Calculated properties

When a neutral P atom on Ge's site in clean Ge(111)-(2×2) adatom reconstruction (lateral cell area of 1.66 nm²) is calculated with HSE06-D3(BJ)//r2SCAN+rVV10 (remark: r2SCAN+rVV10 missed its lab check), the segregation energy from the sixth atomic layer to an adatom's place (negative if favourable) is 0.03 eV, the segregation energy from the sixth atomic layer to the top atomic layer (a site that bears an adatom) (negative if favourable) is -0.45 eV, the segregation energy from the sixth atomic layer to the top atomic layer (a threefold site) (negative if favourable) is -0.84 eV, the segregation energy, 6th atomic layer → 2nd atomic layer (negative = favourable) is -0.75 eV and the segregation energy from the sixth atomic layer to the third atomic layer, negative if favourable is -0.36 eV.